## wurtzite GaN (P63mc), Li on Ga's site next to S on N's site, charge 0, spin 1/2, about Cs symmetry, nucleus: N with 3 Ga at 1.94 to 1.97 Å and 1 Li at 2.23 Å, with the most spin
r2SCAN on HSE06 geometries results
¹⁴N NQCC: 3.58 MHz
atomic spin population (Voronoi partitioning): 0.702 electrons

## cubic BN, substitutional titanium impurity at the boron site (Ti_{B}), charge -1, spin 1, about Td symmetry, nucleus: N with 4 B at 1.56 to 1.59 Å, 3.0 Å from the atom with the most spin, mean of 12 alike
HSE06 hybrid DFT results
remark: the sign means little, as η is near 1
¹⁴N NQCC: 0.22 MHz
quadrupole asymmetry parameter: 0.95

## wurtzite AlN, substitutional nickel impurity at the aluminum site (Ni_{Al}), charge -1, spin 1, about Cs symmetry, nucleus: N with 3 Al at 1.83 to 1.86 Å and 1 Ni at 2.01 Å, 2.01 Å from the atom with the most spin, mean of 2 alike
r2SCAN on HSE06 geometries results
¹⁴N NQCC: 0.70 MHz
atomic spin population (Voronoi partitioning): 0.079 electrons